According to PBEsol, the (10-11) surface of Zr6Fe7 (R-3m) (8.5 Å film) has a mean NN distance of 2.538 Å, a height difference between the highest and lowest nuclei in the film of 7.748 Å and a shortest nearest-neighbor distance of 2.309 Å.
According to PBEsol, a Tl-for-K substitution in KCuO (I4/mmm) (1 in every 12 substituted) has a substitution energy of 1.51 eV.
According to GFN1-xTB (tight binding), a neutral H interstitial in NbWS4 (P1) (36-atom cell) has a density of states N(E) averaged over approximately E$_{F}$ ± 0.4 eV of 0.631 states/eV per atom.
At the r²SCAN level, Ta substituting for Hf (site 1 of 2) in Hf3FePt12 (P4/mmm) (1 in 6) shows a cell length a of 3.979 Å, a c-axis length of 15.87 Å, a ⟨d⟩ from the doped site to its 12 NNs of 2.797 Å and a ΔV/V (per-atom volumes) of -0.266 %.
According to PET-OMAD-S+D3(BJ) (machine-learned potential), Ge substituting for Si in chalcopyrite MgSiAs2 (I-42d) (1 in 16) has a substitution energy of 0.24 eV.
According to evGW@r²SCAN, an In-for-Bi substitution in GeBi$_{2}$Te$_{4}$ (R$\bar{3}$m) (1 in every 8 substituted) has a computed widest band gap in the vicinity of the Fermi level of 0.717 eV and a computed E$_{LUMO}$ − E$_{HOMO}$ of 0.717 eV. Measurements on undoped GeBi2Te4 (R-3m) find a band gap of 0.2 eV (0 K).
At the r²SCAN level, a Cr-for-vanadium substitution in V$_{2}$GaC (P6$_{3}$/mmc) (1 in every 16 substituted) shows a cell length a of 2.916 Å, a c-axis length of 12.73 Å, a ⟨d⟩ from the doped site to its 3 NNs of 1.980 Å and a ΔV/V (per-atom volumes) of -0.505 %.
At the LDA level, a neutral missing C atom in YbNiC$_{2}$ (Amm2) (32-atom simulation cell) shows a density of states N(E) averaged over approximately E$_{F}$ ± 0.4 eV of 3.513 states/eV per atom, a net spin magnetization integrated over the cell of 0.000 μ_B and a largest local magnetic moment (spin contribution) of 0.000 μ_B.
At the HSE06 level, Ti$_{4}$Fe$_{2}$As$_{3}$ (Amm2) (remark: doubtful) shows an average volume per atom of 14.8 Å³/atom.
According to r²SCAN, an Ag-for-Cd substitution in CdZn$_{4}$SeTe$_{4}$ (Cm) (1 in every 5 substituted) has a substitution energy of 1.54 eV.
At the MS0 level, InGaSb$_{2}$ (110) (Pmc2$_{1}$) (t$_{film}$ = 11.6 Å) (remark: doubtful: it includes the strain energy of another functional's geometry) shows a γ$_{surf}$ of 0.45 J/m2.
At the HISS level, a film, in (001) orientation, of ErTiGe (thickness ≈ 8 Å, La substituted for the outermost Er) shows a density of states N(E) averaged over approximately E$_{F}$ ± 0.2 eV of 0.297 states/eV per atom, a spin polarization P close to the Fermi level of 6.62 % and a largest local magnetic moment (spin contribution) of 0.833 μ_B.
At the mBEEF level, BaAg$_{2}$Al$_{2}$ (100) (I4/mmm) (t$_{film}$ = 8.9 Å) shows a density of states N(E) averaged over approximately E$_{F}$ ± 0.2 eV of 0.613 states/eV per atom.
According to HISS, Co$_{4}$Pt$_{3}$Ni (010) (Immm) (t$_{film}$ = 7.5 Å) (remark: doubtful: the cells may be in different spin or electronic states, so their differences needn't come from the stated change) has a net magnetization of 1.27 Bohr magnetons per atom.
At the r²SCAN+rVV10 level, Zr$_{4}$CuGa (101) (P4/mcc) (t$_{film}$ = 4.1 Å) shows a density of states N(E) averaged over approximately E$_{F}$ ± 0.2 eV of 1.142 states/eV per atom.
At the r²SCAN level, a Mg-for-Ga substitution (site 3 of 4) in InGa$_{4}$P$_{4}$As (Imm2) (1 in every 12 substituted) shows a cell length a of 3.968 Å, a b lattice parameter of 3.919 Å, a c-axis length of 28.31 Å, a ⟨d⟩ from the doped site to its 4 NNs of 2.525 Å and a ΔV/V (per-atom volumes) of 1.077 %.
According to SevenNet-0 (machine-learned potential), a N-for-O substitution (3-fold site) in MgRh$_{2}$BiO$_{6}$ (R3) (1 in every 24 substituted) has a substitution energy of 3.21 eV.
At the HSE06 level, a neutral missing N atom (site 2 of 3) in Zr$_{3}$Nb$_{2}$MoN$_{6}$ (P$\bar{6}$m2) (48-atom simulation cell) shows a density of states N(E) averaged over approximately E$_{F}$ ± 0.4 eV of 0.350 states/eV per atom.
According to HSE06, neutral interstitial N in Mg$_{2}$MnAu$_{9}$ (P4/mmm) (24-atom simulation cell) has a density of states N(E) averaged over approximately E$_{F}$ ± 0.4 eV of 0.247 states/eV per atom, a spin polarization P close to the Fermi level of -6.41 %, a net spin magnetization integrated over the cell of 9.486 μ_B and a largest local magnetic moment (spin contribution) of 4.575 μ_B.
At the HSE06 level, a neutral missing C atom (site 7 of 8) in HfTa$_{3}$V$_{4}$C$_{8}$ (Pm) (32-atom host supercell, chemical potentials taken from the elemental phases) (remark: doubtful: it includes the strain energy of another functional's geometry) shows a formation energy of 0.07 eV.
At the optB86b-vdW level, Bi substituting for Si in Ni6SiSb (P4/mmm) (1 in 4) (remark: doubtful: it includes the strain energy of another functional's geometry) shows a substitution energy of 2.72 eV.
At the BEEF-vdW level, a 2D form of Ag$_{2}$HfCl$_{6}$ shows a computed widest band gap in the vicinity of the Fermi level of 2.747 eV and a computed E$_{LUMO}$ − E$_{HOMO}$ of 2.747 eV.
At the r²SCAN+D3(BJ) level, a neutral missing O atom (site 1 of 5) in Y$_{6}$TaNbO$_{14}$ (C2/m) (44-atom host supercell, chemical potentials taken from the elemental phases) shows a formation energy of 6.22 eV.
According to SCAN+rVV10, a Bi-for-Te substitution in Mg$_{2}$TeCl$_{2}$ (R$\bar{3}$m) (1 in every 7 substituted) (remark: doubtful: the moment doesn't fit the electron count, so bands are partly filled on this k-mesh) has a net spin magnetization integrated over the cell of 0.556 μ_B and a largest local magnetic moment (spin contribution) of 0.114 μ_B.